Calculated properties

formula & system & theory & remark & result \\
\hline
monolayer GaSe-type AlSe on a polar monolayer of α-In2Se3-type Ga2Se3 & 1×1 on 1×1 cells, the polar layer strained to fit, the polar layer's dipole away from GaSe-type AlSe, which lies on its sixfold side & r²SCAN+rVV10 & not checked against measurements & VBM relative to the vacuum level above (at 0.29 of the way from Γ to K) -5.956 eV; projected weight of the highest-energy valence band state on layer 1 from the bottom 15 %; projected weight of the highest-energy valence band state on layer 2 from the bottom 85 %; M-point conduction-band minimum (CBM) measured from the upper-surface vacuum level -4.775 eV; CBM weight on layer 1 from the bottom 98 %; CBM weight on layer 2 from the bottom 2 % \\
a-Ti$_{48}$Si$_{12}$C$_{40}$ & liquid-quenched & PBEsol & some light atoms bonded to each other; a learned potential made the glass & shortest Si–Si distance 2.30 Å; minimum Si–C interatomic distance 1.82 Å; minimum Si–Ti interatomic distance 2.42 Å; shortest C–C distance 1.38 Å; minimum C–Ti interatomic distance 1.95 Å; shortest Ti–Ti distance 2.41 Å \\